Simulation summary

[DFT-r2SCAN] amorphous oxide of In and Zn in the atomic ratio 1:3, Zn atom (bonded to 4 O; 3.66 Å from the defect) at interstitial H (charge -1; as H on metal; nearest metals Zn at 1.6 Å, Zn at 1.7 Å, Zn at 2.8 Å, Zn at 3.1 Å and Zn at 3.2 Å) (remark: not checked against measurements; a learned potential made the glass; usually not the lowest form at this charge; includes a lasting rearrangement of the glass; without the cell's charged background, about 0.2 eV higher per unit of positive charge; with the core hole its sign may differ): Zn 1s binding energy shift without final-state effects, relative to the Zn average in the defect-free film = 0.02 eV, initial-state contribution to the Zn 1s binding energy shift, referenced to the same atom with no defect present = 0.00 eV
[DFT-r2SCAN] amorphous In-Zn oxide (In:Zn = 1:5), Zn atom (neighbours O at 1.96, 1.97 and 1.97 Å; H at 1.63 Å; nearest metal Zn at 2.86 Å; 1.63 Å from the defect) at interstitial H (charge -1; as H on metal; nearest metals Zn at 1.6 Å, In at 1.9 Å, Zn at 2.2 Å, Zn at 3.1 Å and In at 3.2 Å) (remark: not checked against measurements; a learned potential made the glass; usually not the lowest form at this charge; includes a lasting rearrangement of the glass; without the cell's charged background, about 0.2 eV higher per unit of positive charge; with the core hole its sign may differ): Zn 1s binding energy shift without final-state effects, relative to the Zn average in the defect-free film = 0.76 eV, initial-state contribution to the Zn 1s binding energy shift, referenced to the same atom with no defect present = 0.55 eV
[DFT-r2SCAN] amorphous oxide of In and Zn in the atomic ratio 2:1, Zn atom (bonded to 4 O; 3.89 Å from the defect) at an O vacancy holding one H (charge -1; as H on metal; the missing O was bonded to 3 In; nearest metals In at 1.9 Å, In at 2.0 Å, In at 2.7 Å, Zn at 3.0 Å and Zn at 3.1 Å) (remark: not checked against measurements; a learned potential made the glass; it may ionize in a larger cell; metals trap two of the electrons, and in HSE06 such forms are almost never as stable as charge +1; without the cell's charged background, about 0.2 eV higher per unit of positive charge; with the core hole its sign may differ): Zn 1s binding energy shift without final-state effects, relative to the Zn average in the defect-free film = -0.08 eV, initial-state contribution to the Zn 1s binding energy shift, referenced to the same atom with no defect present = -0.01 eV
[DFT-r2SCAN] amorphous Ga-Zn oxide (Ga:Zn = 1:2), Zn atom (bonded to 4 O; 2.87 Å from the defect) at interstitial H (charge +1; as a hydroxyl; nearest metals Ga at 2.2 Å, Ga at 2.4 Å, Zn at 2.5 Å, Zn at 2.7 Å and Zn at 2.9 Å) (remark: not checked against measurements; a learned potential made the glass; without the cell's charged background, about 0.2 eV higher per unit of positive charge; with the core hole its sign may differ): Zn 1s binding energy shift without final-state effects, relative to the Zn average in the defect-free film = 0.21 eV, initial-state contribution to the Zn 1s binding energy shift, referenced to the same atom with no defect present = 0.23 eV
[DFT-r2SCAN] amorphous oxide of Ga and Zn in the atomic ratio 1:1, Zn atom (bonded to 4 O; 2.53 Å from the defect) at an O vacancy holding one H (charge -1; as H on metal; the missing O was bonded to 2 Ga and 1 Zn; nearest metals Ga at 1.8 Å, Ga at 1.8 Å, Zn at 2.4 Å, Zn at 3.0 Å and Zn at 3.3 Å) (remark: not checked against measurements; a learned potential made the glass; metals trap two of the electrons; without the cell's charged background, about 0.2 eV higher per unit of positive charge; with the core hole its sign may differ): Zn 1s binding energy shift without final-state effects, relative to the Zn average in the defect-free film = -0.18 eV, initial-state contribution to the Zn 1s binding energy shift, referenced to the same atom with no defect present = -0.08 eV
[DFT-r2SCAN] amorphous oxide of Ga and Zn in the atomic ratio 1:5, Zn atom (bonded to 4 O; 3.49 Å from the defect) at an O vacancy (charge +2; the missing O was bonded to 1 Ga and 2 Zn; nearest metals Zn at 1.8 Å, Zn at 1.8 Å, Ga at 2.9 Å, Zn at 3.1 Å and Zn at 3.5 Å) (remark: not checked against measurements; a learned potential made the glass; without the cell's charged background, about 0.2 eV higher per unit of positive charge; with the core hole its sign may differ): Zn 1s binding energy shift without final-state effects, relative to the Zn average in the defect-free film = -0.19 eV, initial-state contribution to the Zn 1s binding energy shift, referenced to the same atom with no defect present = 0.08 eV
[DFT-r2SCAN] a-In–Ga–Zn–O with cation ratio In:Ga:Zn = 3:2:1, Zn atom (bonded to 4 O; 2.55 Å from the defect) at interstitial H (charge +1; as a hydroxyl; nearest metals In at 2.5 Å, Zn at 2.5 Å, Zn at 2.8 Å, In at 2.9 Å and In at 3.0 Å) (remark: not checked against measurements; a learned potential made the glass; without the cell's charged background, about 0.2 eV higher per unit of positive charge; with the core hole its sign may differ): Zn 1s binding energy shift without final-state effects, relative to the Zn average in the defect-free film = 0.33 eV, initial-state contribution to the Zn 1s binding energy shift, referenced to the same atom with no defect present = 0.27 eV
[DFT-r2SCAN] amorphous oxide of Ga and Zn in the atomic ratio 2:1, Zn atom (bonded to 4 O; 2.79 Å from the defect) at interstitial H (charge -1; as H on metal; nearest metals Zn at 1.6 Å, Zn at 1.7 Å, Zn at 2.8 Å, Ga at 3.0 Å and Zn at 3.1 Å) (remark: not checked against measurements; a learned potential made the glass; usually not the lowest form at this charge; without the cell's charged background, about 0.2 eV higher per unit of positive charge; with the core hole its sign may differ): Zn 1s binding energy shift without final-state effects, relative to the Zn average in the defect-free film = 0.03 eV, initial-state contribution to the Zn 1s binding energy shift, referenced to the same atom with no defect present = 0.08 eV
[DFT-r2SCAN] a-In–Ga–Zn–O with cation ratio In:Ga:Zn = 4:1:1, Zn atom (bonded to 4 O; 3.83 Å from the defect) at an O vacancy (charge 0; the missing O was bonded to 4 In; nearest metals In at 1.6 Å, In at 1.9 Å, In at 2.0 Å, In at 2.7 Å and In at 3.6 Å) (remark: not checked against measurements; a learned potential made the glass; with the core hole its sign may differ): Zn 1s binding energy shift without final-state effects, relative to the Zn average in the defect-free film = 0.02 eV, initial-state contribution to the Zn 1s binding energy shift, referenced to the same atom with no defect present = 0.03 eV
[DFT-r2SCAN] a-In–Ga–Zn–O with cation ratio In:Ga:Zn = 5:1:3, Zn atom (bonded to 4 O; 3.87 Å from the defect) at an O vacancy holding two H (charge +2; as one H on metal and a hydroxyl; the missing O was bonded to 2 In, 1 Ga and 1 Zn; nearest metals In at 2.2 Å, Zn at 2.2 Å, In at 2.3 Å, Ga at 2.3 Å and In at 3.4 Å) (remark: not checked against measurements; a learned potential made the glass; without the cell's charged background, about 0.2 eV higher per unit of positive charge; with the core hole its sign may differ): Zn 1s binding energy shift without final-state effects, relative to the Zn average in the defect-free film = 0.38 eV, initial-state contribution to the Zn 1s binding energy shift, referenced to the same atom with no defect present = 0.04 eV
[DFT-r2SCAN] a-In–Ga–Zn–O with cation ratio In:Ga:Zn = 1:1:2, Zn atom (bonded to 4 O; 2.72 Å from the defect) at interstitial H (charge +1; as a hydroxyl; nearest metals Ga at 2.5 Å, In at 2.7 Å, Zn at 2.7 Å, Zn at 2.7 Å and Zn at 2.9 Å) (remark: not checked against measurements; a learned potential made the glass; without the cell's charged background, about 0.2 eV higher per unit of positive charge; with the core hole its sign may differ): Zn 1s binding energy shift without final-state effects, relative to the Zn average in the defect-free film = 0.55 eV, initial-state contribution to the Zn 1s binding energy shift, referenced to the same atom with no defect present = 0.26 eV
[DFT-r2SCAN] amorphous In-Ga-Zn oxide (In:Ga:Zn = 1:4:1), Zn atom (bonded to 4 O; 3.73 Å from the defect) at an O vacancy (charge 0; the missing O was bonded to 3 Ga; nearest metals Ga at 1.2 Å, Ga at 1.7 Å, Ga at 3.0 Å, Zn at 3.1 Å and Ga at 3.5 Å) (remark: not checked against measurements; a learned potential made the glass; with the core hole its sign may differ): Zn 1s binding energy shift without final-state effects, relative to the Zn average in the defect-free film = -0.09 eV, initial-state contribution to the Zn 1s binding energy shift, referenced to the same atom with no defect present = 0.03 eV
[DFT-r2SCAN] a-In–Ga–Zn–O with cation ratio In:Ga:Zn = 3:1:1, Zn atom (neighbours O at 1.96, 1.99 and 2.04 Å; H at 1.60 Å; nearest metal In at 3.06 Å; 1.6 Å from the defect) at an O vacancy holding one H (charge -1; as H on metal; the missing O was bonded to 2 In and 2 Zn; nearest metals Zn at 1.7 Å, In at 2.2 Å, Zn at 2.3 Å, In at 2.6 Å and Zn at 3.7 Å) (remark: not checked against measurements; a learned potential made the glass; it may ionize in a larger cell; metals trap two of the electrons, and in HSE06 such forms are almost never as stable as charge +1; without the cell's charged background, about 0.2 eV higher per unit of positive charge; with the core hole its sign may differ): Zn 1s binding energy shift without final-state effects, relative to the Zn average in the defect-free film = 0.17 eV, initial-state contribution to the Zn 1s binding energy shift, referenced to the same atom with no defect present = -0.06 eV
[DFT-r2SCAN] a-In–Ga–Zn–O with cation ratio In:Ga:Zn = 2:3:1, Zn atom (bonded to 4 O; 3.07 Å from the defect) at an O vacancy holding one H (charge -1; as H on metal; the missing O was bonded to 2 In and 1 Ga; nearest metals In at 1.6 Å, Ga at 2.4 Å, In at 2.4 Å, Ga at 2.8 Å and Zn at 3.1 Å) (remark: not checked against measurements; a learned potential made the glass; metals trap two of the electrons, and in HSE06 such forms are almost never as stable as charge +1; without the cell's charged background, about 0.2 eV higher per unit of positive charge; with the core hole its sign may differ): Zn 1s binding energy shift without final-state effects, relative to the Zn average in the defect-free film = 0.48 eV, initial-state contribution to the Zn 1s binding energy shift, referenced to the same atom with no defect present = 0.35 eV
[DFT-r2SCAN] low-density amorphous structure of InGaZnO4 at 5.53 grams per cubic centimetre, Zn atom (bonded to 4 O; 3.45 Å from the defect) at an O vacancy holding one H (charge -1; as H on metal; the missing O was bonded to 3 In and 1 Zn; nearest metals Zn at 2.1 Å, In at 2.3 Å, In at 2.5 Å, In at 2.5 Å and In at 2.8 Å) (remark: not checked against measurements; a learned potential made the glass; it may ionize in a larger cell; metals trap two of the electrons, and in HSE06 such forms are almost never as stable as charge +1; without the cell's charged background, about 0.2 eV higher per unit of positive charge; with the core hole its sign may differ): Zn 1s binding energy shift without final-state effects, relative to the Zn average in the defect-free film = -0.18 eV, initial-state contribution to the Zn 1s binding energy shift, referenced to the same atom with no defect present = -0.12 eV
[DFT-r2SCAN] a-In–Ga–Zn–O with cation ratio In:Ga:Zn = 3:1:2, Zn atom (bonded to 4 O; 2.67 Å from the defect) at interstitial H (charge -1; as a hydroxyl; nearest metals In at 2.5 Å, In at 2.6 Å, Zn at 2.6 Å, Zn at 2.7 Å and Zn at 2.7 Å) (remark: not checked against measurements; a learned potential made the glass; metals trap two of the electrons, and in HSE06 such forms are almost never as stable as charge +1; includes a lasting rearrangement of the glass; without the cell's charged background, about 0.2 eV higher per unit of positive charge; with the core hole its sign may differ): Zn 1s binding energy shift without final-state effects, relative to the Zn average in the defect-free film = -0.18 eV, initial-state contribution to the Zn 1s binding energy shift, referenced to the same atom with no defect present = -0.32 eV